Mo5VTi2N4 (#25), Vac(Ti) (q = 0) (site 1 of 2), cell size N_atoms = 24 by DFT-PBEsol -> density of states within about 0.4 eV of the Fermi level 0.576 states/eV per atom
MoScB2 (#38) by vdW-DF3-opt1 -> density of states within about 0.4 eV of the Fermi level 0.397 states/eV per atom
WVS2Te2 (P-6m2) by DFT-PBEsol -> density of states within about 0.4 eV of the Fermi level 0.591 states/eV per atom, spin polarisation near the Fermi level -18.02 %, largest spin moment on one atom 0.686 μB
Au11AgNb4 (#42), near configuration by DFT-PBEsol -> density of states within about 0.4 eV of the Fermi level 0.544 states/eV per atom, interaction energy of the pair (negative for attraction) 0.038 eV
AlCuAg2Sc4 (#166), Mg(Ag), site fraction 1/8 by DFT-PBEsol -> density of states within about 0.4 eV of the Fermi level 0.894 states/eV per atom
V2NbTaN4 (#187), C(N) (next to 3 Ta and 3 V), site fraction 1/16 by hybrid DFT (HSE06) -> density of states within about 0.4 eV of the Fermi level 0.229 states/eV per atom
NiZrGe2 (#129), Hf(Zr), site fraction 1/8 by r2SCAN+SOC -> density of states within about 0.4 eV of the Fermi level 0.617 states/eV per atom
Rh3La2Ge (#166) by OFR2 -> density of states within about 0.4 eV of the Fermi level 0.529 states/eV per atom
Bi2AuY (#12), V(Au) (q = 0), cell size N_atoms = 32 by hybrid DFT (HSE06) -> density of states within about 0.4 eV of the Fermi level 0.367 states/eV per atom
ZrNbI6 (C2/m) by rev-vdW-DF2 -> density of states within about 0.4 eV of the Fermi level 0.710 states/eV per atom
Ga2Pt2CaBa (#164), Mg(Ca), site fraction 1/4 by r2SCAN+rVV10 -> density of states within about 0.4 eV of the Fermi level 0.539 states/eV per atom
γ-TiAl (P4/mmm), Ru substituting for Ti, 12.5% Ru by DFT (r2SCAN) -> density of states within about 0.4 eV of the Fermi level 0.777 states/eV per atom
AlZn3La2Ge4 (#115), Cd(Zn) (5-fold site), with 16.7% cadmium by MVS (remark: doubtful) -> density of states within about 0.4 eV of the Fermi level 0.364 states/eV per atom
ordered W0.6Mo0.4Si2 (#139), As(Si) (site 3 of 5), with 10% arsenic by r2SCAN+SOC -> density of states within about 0.4 eV of the Fermi level 0.174 states/eV per atom
InMgCa (#157), V(In) (q = 0) (next to 3 Ca and 6 Mg), cell size N_atoms = 27 by hybrid DFT (HSE06) -> density of states within about 0.4 eV of the Fermi level 0.449 states/eV per atom
Hf8Ni4AsP3 (Cm) by OFR2 -> density of states within about 0.4 eV of the Fermi level 0.621 states/eV per atom
CoCu8 (Immm) by hybrid DFT (HSE06) -> density of states within about 0.4 eV of the Fermi level 0.247 states/eV per atom, spin polarisation near the Fermi level -5.82 %, largest spin moment on one atom 2.004 μB
Pt3Mo (#194) by optB88-vdW -> density of states within about 0.4 eV of the Fermi level 0.828 states/eV per atom
ScGe2BiTe5 (#160), Al(Ge) (site 1 of 2), with 25% aluminum by DFT (LDA) -> density of states within about 0.4 eV of the Fermi level 0.295 states/eV per atom
CrB-type tantalum monoboride, Nb(Ta), with 25% niobium by OFR2 -> density of states within about 0.4 eV of the Fermi level 0.222 states/eV per atom
GaRh2BaAs (#107), Sn(Ga), site fraction 1/5 by HSEsol -> density of states within about 0.4 eV of the Fermi level 0.250 states/eV per atom
SnGe5Si8 (R3m), neutral Ge-on-Si antisite (site 1 of 8), 42-atom cell by DFT (r2SCAN) -> density of states within about 0.4 eV of the Fermi level 0.076 states/eV per atom
Mn3V4GdO12 (#204) by hybrid DFT (HSE06) -> density of states within about 0.4 eV of the Fermi level 0.000 states/eV per atom, largest spin moment on one atom 7.022 μB
Pt2Hf2Se3Te5 (#1), Pt-site vanadium (site 2 of 2), site fraction 1/4 by SOGGA (remark: doubtful: the run may have ended in a false, metastable or unconverged electronic or spin state) -> density of states within about 0.4 eV of the Fermi level 0.387 states/eV per atom, net spin moment of the cell 0.001 μB, largest spin moment on one atom 0.002 μB
ScY2MgC (#123) by hybrid DFT (HSE06) -> density of states within about 0.4 eV of the Fermi level 0.657 states/eV per atom
layered perovskite Sr2RuO4 (I4/mmm), Cl substituting for O (next to 1 Ru), 1 in 20 by N12 -> density of states within about 0.4 eV of the Fermi level 0.500 states/eV per atom
Pt5Mg2Sb (#55), V(Sb) (q = 0), cell size N_atoms = 32 by r2SCAN+SOC -> density of states within about 0.4 eV of the Fermi level 0.308 states/eV per atom
CoRuVMg (#216), Vac(Ru) (q = 0), cell size N_atoms = 32 by DFT-PBEsol (remark: doubtful: the average over energy may be far from the value at the Fermi level itself, and can even change the other way) -> density of states within about 0.4 eV of the Fermi level 0.558 states/eV per atom
Hf2Ge (#140), Fe(Ge), site fraction 1/8 by HSEsol -> density of states within about 0.4 eV of the Fermi level 0.567 states/eV per atom
Ta2TiZrSi8 (#5), Nb(Ta), site fraction 1/6 by DFT (r2SCAN) -> density of states within about 0.4 eV of the Fermi level 0.388 states/eV per atom
CuCo2Ru (#123), V(Cu) (q = 0), cell size N_atoms = 32 by r2SCAN+rVV10 -> density of states within about 0.4 eV of the Fermi level 0.562 states/eV per atom, spin polarisation near the Fermi level -22.64 %, net spin moment of the cell 46.44 μB, largest spin moment on one atom 2.154 μB
AuTa4SiC2 (#187) by OFR2 -> density of states within about 0.4 eV of the Fermi level 0.419 states/eV per atom